Calculations on Cs2Au2Br5Cl [Fmm2] (+3% biaxial strain in the (001) plane, other dimensions held) with PBE yield a strain energy Es of 3.837 meV/atom and a ⟨σ∥⟩ (tension positive) of 0.557 GPa. Calculations on In4PAsSb2 [P3m1] (-2.25% biaxial strain parallel to (0001)) with PBE yield a strain energy Es of 9.905 meV/atom and a ⟨σ∥⟩ (tension positive) of -2.236 GPa. With PBEsol, we obtain for Ga3AlN4 [P-43m] (uniaxially strained by -1% along [111]) a strain energy Es of 1.344 meV/atom and a uniaxial stress (+ tensile, − compressive) of -3.746 GPa. With Stillinger-Weber (force field), we obtain for a nanosheet of tungsten diselenide (WSe2) (ε_biax = +2% in plane) a strain energy Es of 11.64 meV/atom and an average in-plane stress σ2D (+ tensile, − compressive) of 2.873 N/m.